* hexagonal Sc₃Co₂In₄ in P6̄: DFT (PBEsol) crystallographic density Dx 7.09 g/cm³, energy above the convex hull of competing phases -6 meV atom⁻¹, DOS at EF 0.52 per eV per atom
* zircon-type TmVO₄: DFT (r2SCAN) crystallographic density Dx 6.15 g/cm³, energy above the convex hull of competing phases -151 meV atom⁻¹
* AlCrW2O8 in Cm: r²SCAN+U crystallographic density Dx 7.68 g/cm³, energy above the convex hull of competing phases 6 meV atom⁻¹
* MoO3 in Pbcn: DFT (PBEsol) crystallographic density Dx 4.38 g/cm³, energy above the convex hull of competing phases -22 meV atom⁻¹ [experimental value: MoO3 (rhombic, Pnma): density 4.7 g/cm³]
* orthorhombic CdAsP in Pna2₁: DFT (r2SCAN) crystallographic density Dx 4.79 g/cm³, energy above the convex hull of competing phases 26 meV atom⁻¹, cohesive energy 2.59 eV/atom
* tetragonal Mg₂PbSiP₄ in I4̄: DFT (r2SCAN) crystallographic density Dx 3.60 g/cm³, energy above the convex hull of competing phases 99 meV atom⁻¹, cohesive energy 3.43 eV/atom
* Ta6S in P-1: DFT (r2SCAN) crystallographic density Dx 15.17 g/cm³, energy above the convex hull of competing phases -1 meV atom⁻¹, cohesive energy 7.56 eV/atom, DOS at EF 0.50 per eV per atom [experimental value: Ta6S (C2/c): density 15.18 g/cm³ (X-ray density)]
* Hf3Se2 in P63/mmc: vdW-DF-cx crystallographic density Dx 11.62 g/cm³, energy above the convex hull of competing phases -2 meV atom⁻¹, DOS at EF 0.22 per eV per atom